DFT results

compound & functional & remark & result \\
\hline
WS₂ doped to 10^19.3 cm⁻³ with tantalum, grown at 600 °C in 10^−3.5 bar of hydrogen with the anion chemical potential a fraction 0.3 of the way from the anion-poor to the anion-rich limit, and subsequently annealed at 425 °C & HSE06 defect energies in mass action & hydrogen from H2 or its compound with the anion, whichever gives it the lower chemical potential & log10 hole carrier concentration (cm-3) 18.05; supersaturation (μ − μ_sat) -0.542 eV \\
doped diamond (C) sample (dopant B, dopant density 10^19.3/cm³, growth temp. 1700 °C) & our DFT code (r2SCAN) & - & log10 hole carrier concentration (cm-3) 18.20; acceptor energy level 0.244 eV; supersaturation (μ − μ_sat) -0.836 eV \\
Si:B ([B] = 10^19.8 cm⁻³) grown at 1200 °C & VASP (PBEsol) & - & log10 hole carrier concentration (cm-3) 19.80; log10 of the compensating charge density in cm⁻³ 13.17; log₁₀ of the solute saturation concentration in cm⁻³ 20.22; supersaturation (μ − μ_sat) -0.155 eV \\
aluminum-doped 4H-SiC with a doping concentration of 10^18.3 cm⁻³, grown at 1800 °C and anion share 1 & VASP (PBEsol with hybrid band edges) & - & log10 hole carrier concentration (cm-3) 16.09; acceptor energy level 0.354 eV; log10 of the compensating charge density in cm⁻³ 13.97; supersaturation (μ − μ_sat) -1.10 eV \\